Calculated properties

N vacancy near the interface of Si<sub>3</sub>N<sub>4</sub> on the polar faces of GaN, 6.0 Å into GaN from interface 2, N-face GaN (000-1) / Si<sub>3</sub>N<sub>4</sub>, 4-fold Ga coordination / HSE (remark: one site in one model; this method missed its lab check) / vertical transition level relative to the valence band maximum of GaN, q = 0 → -1: 3.78 eV / structural relaxation energy after vertical charging, q = 0 to q = -1: 0.74 eV / vertical transition level relative to the valence band maximum of GaN, q = -1 → 0: 2.28 eV / structural relaxation energy after vertical charging, q = -1 to q = 0: 0.76 eV / ΔQ (0/-1): 3.0 amu^½ Å
an Al vacancy near the interface of pseudomorphic Al0.5Ga0.5N on GaN(0001), 4.1 Å into the Al0.5Ga0.5N from interface 1, the Ga face, (0001), of GaN against Al0.5Ga0.5N, at a site bonded to 4 N / HSE (remark: one site in one model; the defect moves or rebonds away from this site; not converged with the cell's size; this method missed its lab check) / vertical transition level relative to the valence band maximum of GaN, q = +4 → +3: 0.79 eV / structural relaxation energy after vertical charging, q = +4 to q = +3: 0.73 eV / ΔQ (+4/+3): 1.9 amu^½ Å